TaMoS3Te in P3m1, V substituting for Ta, 1 in 4 by r2SCAN+D3(BJ)-ATM (remark: doubtful) => substitution energy 0.36 eV
Ga4TeSe2S in P3m1, P substituting for Se (site 1 of 2), 1 in 8 by MACE-MPA-0+D3(BJ) (machine-learned potential) => substitution energy 1.07 eV
Sn4Ge2Se3Te3 in Pm, Sb substituting for Ge (next to 1 Se and 5 Te), 1 in 4 by PET-OMat-S (machine-learned potential) => substitution energy 0.35 eV
ordered Ga₀.₇₅Al₀.₂₅P in P-4m2, tetragonal, substitutional arsenic on the phosphorus site (next to 4 Ga), sublattice concentration 1/16 by PBE+D3(BJ) => substitution energy 0.23 eV